First-principles data

electron-impact cracking of PtF5 gas to PtF4⁺ + F + 2e⁻ | ωB97M-V//ωB97X-D3(BJ) (remark: not checked against measurements; far from the other functionals) | thermochemical threshold energy at 0 K 14.05 eV
gas-phase dissociative ionization e⁻ + SiMe(OMe)2 → SiMe(OMe)⁺ + OCH3 + 2 e⁻ | B2GP-PLYP-D3(BJ)//ωB97X-D3(BJ) (remark: not checked against measurements) | thermochemical threshold energy at 0 K 11.17 eV
gas-phase dissociative electron attachment e⁻ + Hdmpd → (CH3)2CCHCCH2⁻ + CH3, parent molecule: 2,4-dimethyl-1,3-pentadiene | ωB97M-V//ωB97X-D3(BJ) (remark: not checked against measurements) | thermochemical threshold energy at 0 K 3.13 eV
electron-impact cracking of AsCl2(SH) gas to AsCl(SH)⁺ + Cl + 2e⁻ | B2GP-PLYP-D3(BJ)//ωB97X-D3(BJ) (remark: not checked against measurements) | thermochemical threshold energy at 0 K 11.01 eV
the gas-phase dissociative electron attachment e⁻ + SiH3(dmp) → SiH2(dmp)⁻ + H, dmp: 3-dimethylaminopropyl | CCSD(T)//ωB97X-D3(BJ) (remark: not checked against measurements) | thermochemical threshold energy at 0 K 2.66 eV
gas-phase dissociative ionization e⁻ + nBuNH2 → nPr⁺ (rearranged) + CH2NH2 + 2 e⁻, parent molecule: butylamine | PBE0-D3(BJ)//ωB97X-D3(BJ) | thermochemical threshold energy at 0 K 10.49 eV
gas-phase dissociative electron attachment e⁻ + GaMe2(OMe) → GaMe2⁻ + OCH3 | r2SCAN-D4//ωB97X-D3(BJ) (remark: not checked against measurements) | thermochemical threshold energy at 0 K 2.97 eV
gas-phase dissociative ionization e⁻ + tBu-dad → (CH3)2CNCHCHNC(CH3)3⁺ (rearranged) + CH3 + 2 e⁻, parent molecule: 1,4-di-tert-butyl-1,4-diazabutadiene | r2SCAN-D4//ωB97X-D3(BJ) | thermochemical threshold energy at 0 K 8.01 eV
dissociative (e,2e) reaction of gas-phase CH2Cl2 leading to neutral CH2Cl and the Cl⁺ ion | r2SCAN-D4//ωB97X-D3(BJ) | thermochemical threshold energy at 0 K 16.21 eV
gas-phase ion-pair dissociation e⁻ + IrOF4 → IrOF3⁺ + F⁻ + e⁻ | CCSD(T)//ωB97X-D3(BJ) (remark: not checked against measurements; some of this molecule's thresholds have a large triples correction) | thermochemical threshold energy at 0 K 10.60 eV
the gas-phase dissociative ionization e⁻ + C2F → CF⁺ + C + 2 e⁻, parent molecule: fluoroethynyl radical | B2GP-PLYP-D3(BJ)//ωB97X-D3(BJ) (remark: not checked against measurements) | thermochemical threshold energy at 0 K 14.36 eV
gas-phase ion-pair formation e⁻ + TiCl(NMe2)2 → Ti(NMe2)2⁺ + Cl⁻ + e⁻ | ωB97M-V//ωB97X-D3(BJ) (remark: not checked against measurements) | thermochemical threshold energy at 0 K 7.26 eV
dissociative (e,2e) reaction of gas-phase AlFBr leading to neutral AlBr and the F⁺ ion | B2GP-PLYP-D3(BJ)//ωB97X-D3(BJ) (remark: not checked against measurements) | thermochemical threshold energy at 0 K 22.02 eV
gas-phase ion-pair formation e⁻ + ZrCl4(PMe3) → ZrCl3(PMe3)⁺ + Cl⁻ + e⁻ | PBE0-D3(BJ)//ωB97X-D3(BJ) (remark: not checked against measurements) | thermochemical threshold energy at 0 K 6.95 eV
gas-phase ion-pair formation e⁻ + SnMe3(NCO) → SnMe3⁺ + NCO⁻ + e⁻ | B2GP-PLYP-D3(BJ)//ωB97X-D3(BJ) (remark: not checked against measurements) | thermochemical threshold energy at 0 K 7.02 eV
gas-phase dissociative ionization e⁻ + GeHMe2Cl → GeHMeCl + CH3⁺ + 2 e⁻ | ωB97M-V//ωB97X-D3(BJ) (remark: not checked against measurements) | thermochemical threshold energy at 0 K 13.13 eV
gas-phase ion-pair formation e⁻ + Ta(tBu)F4 → Ta(tBu)F3⁺ (rearranged) + F⁻ + e⁻ | B2GP-PLYP-D3(BJ)//ωB97X-D3(BJ) (remark: not checked against measurements) | thermochemical threshold energy at 0 K 9.21 eV
electron-impact cracking of WHCl2 gas to WCl2⁺ + H + 2e⁻ | B2GP-PLYP-D3(BJ)//ωB97X-D3(BJ) (remark: not checked against measurements) | thermochemical threshold energy at 0 K 10.86 eV
gas-phase reaction e + Si(SiCl3)Cl2 → SiCl3⁺ + SiCl2 + 2e | CCSD(T)//ωB97X-D3(BJ) (remark: not checked against measurements) | thermochemical threshold energy at 0 K 9.36 eV
electron-impact cracking of SeOBr gas to SeBr⁺ + O + 2e⁻ | B2GP-PLYP-D3(BJ)//ωB97X-D3(BJ) (remark: not checked against measurements) | thermochemical threshold energy at 0 K 12.83 eV
gas-phase dissociative ionization e⁻ + RuCp → Ru + Cp⁺ + 2 e⁻ | r2SCAN-D4//ωB97X-D3(BJ) (remark: not checked against measurements; an atom's spin-orbit lowering may be too small) | thermochemical threshold energy at 0 K 11.31 eV
the gas-phase dissociative ionization e⁻ + InMe(nBu) → In(nBu)⁺ + CH3 + 2 e⁻ | ωB97M-V//ωB97X-D3(BJ) (remark: not checked against measurements) | thermochemical threshold energy at 0 K 8.04 eV
the gas-phase ion-pair formation e⁻ + GaMe(dmae) → Ga(dmae)⁺ + CH3⁻ + e⁻, dmae: 2-dimethylaminoethoxo | ωB97M-V//ωB97X-D3(BJ) (remark: not checked against measurements) | thermochemical threshold energy at 0 K 8.57 eV
the gas-phase dissociative electron attachment e⁻ + GaF2(NH2) → GaF(NH2) + F⁻ | B2GP-PLYP-D3(BJ)//ωB97X-D3(BJ) (remark: not checked against measurements) | thermochemical threshold energy at 0 K 2.07 eV
gas-phase dissociative electron attachment e⁻ + SiMe(NMe2)3 → Si(NMe2)3⁻ + CH3 | ωB97M-V//ωB97X-D3(BJ) (remark: not checked against measurements) | thermochemical threshold energy at 0 K 2.91 eV
electron-impact dissociative attachment of CFBrI2 gas forming CFI2 and Br⁻ | CCSD(T)//ωB97X-D3(BJ) (remark: not checked against measurements) | thermochemical threshold energy at 0 K -0.83 eV
gas-phase dissociative ionization e⁻ + AlH2(NMe2) → AlH2⁺ + NMe2 + 2 e⁻ | B2GP-PLYP-D3(BJ)//ωB97X-D3(BJ) (remark: not checked against measurements) | thermochemical threshold energy at 0 K 11.14 eV
electron-induced fragmentation of gas-phase GaI into I⁺, a neutral gallium atom and 2 outgoing electrons | PBE0-D3(BJ)//ωB97X-D3(BJ) (remark: not checked against measurements) | thermochemical threshold energy at 0 K 13.85 eV
polar dissociation of an isolated Ga(GeH3)Cl2 molecule to GaCl2⁻ and GeH3⁺ by electron impact | PBE0-D3(BJ)//ωB97X-D3(BJ) (remark: not checked against measurements) | thermochemical threshold energy at 0 K 7.82 eV
electron-induced fragmentation of gas-phase GeS into S⁺, a neutral germanium atom and 2 outgoing electrons | B2GP-PLYP-D3(BJ)//ωB97X-D3(BJ) (remark: not checked against measurements; an atom's spin-orbit lowering may be too small) | thermochemical threshold energy at 0 K 15.87 eV
the gas-phase dissociative ionization e⁻ + SeEt2 → SeEt + C2H5⁺ + 2 e⁻ | PBE0-D3(BJ)//ωB97X-D3(BJ) (remark: not checked against measurements) | thermochemical threshold energy at 0 K 10.70 eV
gas-phase dissociative ionization e⁻ + SiMe2Et → SiMeEt⁺ + CH3 + 2 e⁻ | CCSD(T)//ωB97X-D3(BJ) (remark: not checked against measurements) | thermochemical threshold energy at 0 K 10.37 eV